formula; space group; method; remark; conduction-band effective mass [m_e]
Ca1 Cl1 N1 Sr1; R-3m; LDA; -; 0.56
Ba4Ge3O10; I4/mmm; r²SCAN; -; 0.30
Ga1 In1 S1 Se1; Pm; PBEsol+D3(BJ); -; 0.14
Bi1 Lu2 O8 P1; C2; r²SCAN; -; 0.78
gallium niobate; I-4m2; GGA-PBEsol; doubtful; 0.53
Cd2HgZn3Se6; P3m1; r2SCAN+SOC; -; 0.08
Ga4 In1 P5; R3m; HSEsol; -; 0.32
Na2InGaTe4; I-42m; WC; -; 0.13
Cd2 Mg2 Se5 Zn1; R3m; mBEEF; -; 0.18
La1 Na1 S1 Se2 Sr1; Cmcm; GGA-PBEsol; -; 0.60
Cd1 Cu2 S2 Se2 Ti1; Fmm2; GGA-PBEsol; -; 0.81
Rb2LaBiTeS3; Pm; r²SCAN; doubtful; 0.36
GaSb2O4Br; P4/mmm; LDA; -; 0.26
Cd2 Mg1 S6 Zn3; P3m1; mBJ; -; 0.29
Hf1 O8 Si1 Sn2; Cmmm; LDA; -; 0.31
Ba1 Hf2 O6 Pb1; Imm2; r²SCAN; -; 0.43